Simulation summary

## Nb$_{2}$LiNaO$_{6}$ (No. 146)
DFT-PBE results
calculated E$_{gap}$: 3.24 eV

## ZrCoH3 (Cmcm), (100) surface, 5.3 Å film
DFT-PBE results
magnetic moment per atom: 0.12 μ_B/atom

## AlCuPBr (No. 160), 2D slab, 1 layer
DFT (LDA) results
calculated E$_{gap}$: 0.00 eV

## Mg3CdZn4O8 (Pm), neutral Mg vacancy (site 3 of 3), 32-atom cell, from the pure elements
DFT (r2SCAN) results
remark: doubtful: it includes the strain energy of another functional's geometry
defect formation enthalpy ΔH$_{f}$: 8.83 eV